DFT results

* orthorhombic OsAs4 (C222_1): r2SCAN net spin moment 0.00 μB per atom
* LaGaSn (P3m1): r2SCAN (remark: only rough, in a semimetal) ratio of the second-largest to the largest principal plasma energy 1
* NiTa2O6 (P42/mnm), temperature: 300: HSE06 (remark: without scattering by spins) average lattice thermal conductivity without isotope scattering at 300 K from the Boltzmann transport equation using HSE06 6.64 W m-1 K-1
* eulytine (Bi4Si3O12): r2SCAN E_f -2.18 eV per atom